{"compound": "CH3CH2I adsorbed on Ru(0001) precovered with 1.3 dmpd per nm²", "system": "1.59 nm² cell, dmpd: 2,4-dimethylpentadienyl", "method": "rev-vdW-DF2", "d(I_ads–Ru_surf), shortest [Å]": 2.69, "d_C–H of the adsorbed species [Å]": 1.10, "C–C bond length in the adsorbate [Å]": 1.50, "d_C–I of the adsorbed species [Å]": 2.31}